Simulation summary

Calculations on InPd₂Li (I4/mmm) with phonons alone in PBEsol, at 300 K yield a mean free path of electrons at 300 K of 28.6 nm.
With r2SCAN+rVV10, we obtain for SiC (Amm2) a density of 2.34 g/cm³, an energy above competing phases of 482 meV/atom, a cohesive energy of 6.10 eV/atom and a states at Fermi level of 0.05 per eV per atom. When SiC (phase not stated) is measured, the density is 3.21 g/cm³ (300 K) and the cohesive energy is 294.9 kcal/mol.
Calculations on LuAc2GaO6 (Fm-3m) with r2SCAN (remark: without LO-TO splitting) yield a highest zone-center phonon frequency of 779 cm-1.
With r2SCAN, we obtain for sulvanite Cu3VS4 (P-43m) a density of 3.95 g/cm³, an energy above competing phases of -124 meV/atom and a cohesive energy of 4.24 eV/atom. Experiment gives it a density of 4 g/cm³ (sulvanite).